Simulation summary

formula, space group, case, method, result
RuO2, "Pa-3, no. 205", "Ir dopant on a Ru site, sublattice concentration 1/8", PBEsol, electronic density of states near the Fermi level (within about 0.4 eV) 0.479 states/eV per atom
ZrCuAl, P31m, "neutral Zr vacancy, 27-atom cell", PBEsol, electronic density of states near the Fermi level (within about 0.4 eV) 0.599 states/eV per atom
In6N2P3Sb, "Pm, no. 6", -, v2-sregTM, electronic density of states near the Fermi level (within about 0.4 eV) 0.095 states/eV per atom
ScIr2In, "P4/mmm, no. 123", "Au dopant on an Ir site, sublattice concentration 1/16", r2SCAN, electronic density of states near the Fermi level (within about 0.4 eV) 0.270 states/eV per atom
delta-Al3Ni2, -, "Pb dopant on an Al site (11-fold site), sublattice concentration 1/18", r2SCAN, electronic density of states near the Fermi level (within about 0.4 eV) 0.257 states/eV per atom
Ba2MnPt3Sn4, "P-4m2, no. 115", "neutral Sn vacancy (site 2 of 3), 30 atoms per supercell", r2SCAN, electronic density of states near the Fermi level (within about 0.4 eV) 0.534 states/eV per atom; electron spin polarization in an energy window around E_F 1.45 %; total spin moment m_s of the cell 11.75 Bohr magnetons; maximum atom-resolved spin moment 4.187 Bohr magnetons
Ag2SbTe2Se, "Cmc2_1, no. 36", -, r2SCAN, electronic density of states near the Fermi level (within about 0.4 eV) 0.643 states/eV per atom
Y2Ni2Al3Ga, Cm, -, r²SCAN+rVV10, electronic density of states near the Fermi level (within about 0.4 eV) 0.405 states/eV per atom; mixing energy relative to YNiGa2 and YNiAl2 in the Cmcm structure -0.568 meV/atom
Ta2VRh, "P4_2/mmc, no. 131", "Sc dopant on a Ta site, sublattice concentration 1/16", PBEsol, electronic density of states near the Fermi level (within about 0.4 eV) 0.837 states/eV per atom
Al2MoW4, "R-3m, no. 166", -, HSEsol, electronic density of states near the Fermi level (within about 0.4 eV) 0.484 states/eV per atom; mixing energy relative to Al2W5 and Al2Mo5 in the R-3m structure -30.57 meV/atom
Ru2Al3, "I4/mmm, no. 139", "Ta dopant on a Ru site, sublattice concentration 1/10", PBEsol, electronic density of states near the Fermi level (within about 0.4 eV) 0.296 states/eV per atom
ScHfBi, "P4/nmm, no. 129", -, EV93, electronic density of states near the Fermi level (within about 0.4 eV) 0.812 states/eV per atom
Ca2ScAg3, "P4/mmm, no. 123", "neutral native Sc interstitial, 24 atoms per supercell", LDA, electronic density of states near the Fermi level (within about 0.4 eV) 0.775 states/eV per atom
Ge5Se6, "C2/m, no. 12", "neutral Ge vacancy (site 1 of 3), 33 atoms per supercell", r2SCAN, electronic density of states near the Fermi level (within about 0.4 eV) 0.407 states/eV per atom
RuZnO4, P2/c, -, r2SCAN, electronic density of states near the Fermi level (within about 0.4 eV) 0.629 states/eV per atom
orthorhombic TiNiSi, "Pnma, no. 62", -, HSE06, electronic density of states near the Fermi level (within about 0.4 eV) 0.230 states/eV per atom